First-principles data

HSE06 on r2SCAN geometries gives an O atom (bonded to 3 Ga; 2.68 Å from the defect) at an O vacancy holding one H (charge -1; as H on metal; the missing O was bonded to 1 In, 2 Ga and 1 Zn; nearest metals Zn at 1.8 Å, Ga at 2.2 Å, Ga at 2.4 Å, In at 2.5 Å and Ga at 2.9 Å) in amorphous InGaZnO4 (remark: such values missed their lab check; a learned potential made the glass; it may ionize in a larger cell; metals trap two of the electrons, and in HSE06 such forms are almost never as stable as charge +1; includes a lasting rearrangement of the glass) a C_Q(¹⁷O) of 5.86 MHz.